Computed values

Compound & Symmetry & System & Theory & Remark & Result \\
\hline
CrIr5 intermetallic & #189 & - & HSE06 & - & calculated band gap 0.00 eV \\
NiCo3Ru intermetallic & #63 & - & PBEsol & - & volume 10.9 Å³/atom \\
La2YNi intermetallic & #99 & - & r²SCAN+rVV10 & - & density of states within about 0.4 eV of the Fermi level 1.190 states/eV per atom \\
Sr3SeTe2(0 0 1) slab & #71 & slab thickness = 13.8 Å & HSE06 & - & electron affinity 2.53 eV \\
Fe2Co3Pt4 intermetallic & #12 & Mn_{Fe}, 12.5% Mn-doped & PBEsol & - & density of states within about 0.4 eV of the Fermi level 1.032 states/eV per atom; spin polarisation near the Fermi level -39.10 %; net spin moment of the cell 49.65 μB; largest spin moment on one atom 3.277 μB \\
LuPtAl intermetallic & #62 & Vac_{Lu}⁰, 24-atom simulation cell, with respect to the elemental phases & PBEsol & - & defect formation energy 3.32 eV \\
Mo5RuAgAl & Pmm2 & - & r²SCAN & doubtful: the average over energy may be far from the value at the Fermi level itself, and can even change the other way & density of states within about 0.4 eV of the Fermi level 0.586 states/eV per atom \\
cobalt gallium germanide (Co3Ga2Ge) & #65 & Vac_{Ge}⁰, 24-atom supercell & PBEsol & - & mean outward shift of the defect site's first shell of neighbours 0.102 Å; largest shift of a host atom 0.153 Å \\
Sc4SeS3 & Pm-3m & neutral Se vacancy, 32-atom cell & r²SCAN & - & mean outward shift of the defect site's first shell of neighbours -0.113 Å; largest shift of a host atom 0.113 Å \\
Ag2SiS3(1 0 0) slab & #36 & slab thickness = 5.7 Å & PBEsol & - & surface energy 0.21 J/m2 \\
Mg2In9Bi intermetallic & #123 & Ca_{Mg}, substituted fraction x = 1/4 & r²SCAN & - & change in volume per atom 1.542 % \\
Ti4NbMo3C4 & R3m & neutral H interstitial, 24-atom cell, from the pure elements & PET-OMAD-S (machine-learned potential) & - & defect formation energy -0.86 eV \\